We ran hybrid DFT (HSE06) on ordered In0.5Al0.5N (Pmc21) and found that its calculated smallest direct gap is 2.51 eV. Experiment gives In0.5Al0.5N (alloy, wurtzite, P63mc) an optical gap of 2.56 eV (film, sputtered on sapphire, degenerate n-type 10^20-10^21 cm-3, Burstein-Moss shifted).
When Sn2Ba3O7 (I4/mmm) is calculated with hybrid DFT (HSE06), the calculated smallest direct gap is 3.87 eV.